First-principles data

Compound  Space group  Method  Electron effective mass [mₑ]
Al3P2As  P3m1  PBEsol+D3(BJ)  0.31